Simulation summary

DFT (r2SCAN) gives BaPtGeO6 [P312, No. 149] an energy above hull (E_hull) of 101 meV per atom, an E_coh of 4.69 eV/atom, a D_calc of 6.30 g cm⁻³ and a formation enthalpy with spin-orbit coupling of -1.524 eV/atom. r2SCAN+rVV10 predicts that Ag3TaSe2S2 [Cmm2] has an energy above hull (E_hull) of 53 meV per atom, an E_coh of 4.15 eV/atom, a D_calc of 5.38 g cm⁻³ and a formation enthalpy with spin-orbit coupling of -0.471 eV/atom.